Task: estimate the BEEF-vdW result for a neutral titanium-on-indium antisite defect in In1 Ti3 (space group #225) (32-atom simulation cell, Ti-rich chemical potentials) (remark: doubtful: it includes the strain energy of another functional's geometry).
Answer: E<sub>f</sub> 0.26 eV

Task: estimate the HSE06 hybrid DFT result for a neutral aluminum-on-nickel antisite defect in Heusler HfNi<sub>2</sub>Al (space group #225) (32-atom cell, chemical potentials of the pure elements) (remark: doubtful: it includes the strain energy of another functional's geometry).
Answer: E<sub>f</sub> 0.82 eV